Computed values

According to evGW@r²SCAN, Ca3SrCl8 (space group Pm-3m) has a calculated E_g of 8.5 eV.

At the DFT (PBEsol) level, In3AlZn2Zr2 (space group Fmmm) shows a V/N of 19 Å3/atom.

According to HSE06+BSE, LiYOS (space group P4/nmm) has a n(589 nm) with excitonic effects of 2.431.

At the DFT-LDA level, RuCu2Al (space group F-43m) shows a V/N of 12 Å3/atom.

According to HSE06 hybrid DFT, Ba5P4 (space group Cmce) (-1.5% biaxial strain in the (001) plane) has a calculated minimum direct energy gap of 1.779 eV.

At the vdW-DF2 level, Pt8Ta (space group I4/mmm) (+1.6% uniaxial strain along [100]) shows a V/N of 17 Å3/atom.

According to HSE06 hybrid DFT, ZrGe (space group Fm-3m) has an electronic density of states near the Fermi level (within about 0.2 eV) of 0.191 states/eV per atom and an avg. Fermi velocity v_F of 5.743 10⁵ m/s.

According to r²SCAN+rVV10, cubic perovskite FeCaO3 has a V/N of 10 Å3/atom.

According to r2SCAN meta-GGA, Sc3Ir2Sn3 (space group P-62m) has a V/N of 20 Å3/atom.

According to HSE06 hybrid DFT, RbLi2InBr5Cl (space group P1) has a calculated minimum direct energy gap of 4.195 eV.

At the HSE06 hybrid DFT level, TiNb4CN4 (space group P-6m2) shows an enthalpy of formation of -1.1 eV/atom.

According to r2SCAN meta-GGA, TiWGe2Si2 (space group F222) has an electronic density of states near the Fermi level (within about 0.4 eV) of 0.314 states/eV per atom.

According to vdW-DF2, BaLu2Ag3 (space group P4/mmm) has an electronic density of states near the Fermi level (within about 0.2 eV) of 0.718 states/eV per atom.

At the r2SCAN meta-GGA level, PdK2Br4 (space group I4/mmm) shows a low-frequency dielectric constant of 5.

According to HSE06+D3, CSe (space group Pnma) (at 1 GPa) has a calculated E_g of 3.6 eV.

According to PBEsol+SOC, D03 NdMg3 has an electronic density of states near the Fermi level (within about 0.2 eV) of 1.738 states/eV per atom, a largest on-site spin moment of 3.141 Bohr magnetons and a maximum magnitude of the site-projected orbital moment of 2.695 Bohr magnetons. In the lab, NdMg3 (Fm-3m) shows an ordered moment of 1.3 μB (DO3, for Nd, 2 K, neutron diffraction).

According to HSE06 hybrid DFT, CaCuGe (space group P-6m2) (remark: doubtful) has an electronic density of states near the Fermi level (within about 0.2 eV) of 0.277 states/eV per atom and an avg. Fermi velocity v_F of 7.888 10⁵ m/s.

At the PET-OMAD-S (machine-learned potential) level, Al3ScB8 (space group P6/mmm) shows an elastic Debye temperature θ_D of 959.2 K.

At the evGW@r²SCAN level, CdCu2GeSe3Te (space group Cm) (+1% uniaxial strain along [010]) shows a calculated minimum direct energy gap of 0.232 eV.

According to HSE06 hybrid DFT, Lu2Ba3O7 (space group I4/mmm) has an enthalpy of formation of -2.6 eV/atom.

At the HSE06 hybrid DFT level, In2SbSe (space group P4/mmm) (on the lattice of In2SbTe) (remark: without LO-TO splitting) shows a highest optical phonon frequency at Γ of 134 cm^-1.

At the DFT (PBEsol) level, ScZr2 (space group I4/mmm) shows an incompressibility of 79 GPa.

According to DFT (PBEsol), Lu2SrBaSe6 (space group Cm) (on the lattice of BaSrSc2Se6) has a lowest zone-centre optic mode frequency (negative when imaginary) of 48.88 cm^-1, an average ε_∞ of 7.702 and a directionally averaged long-wavelength refractive index of 2.775.

At the DFT (PBEsol) level, InNi2Y2 (space group Immm) shows an enthalpy of formation of -0.5 eV/atom.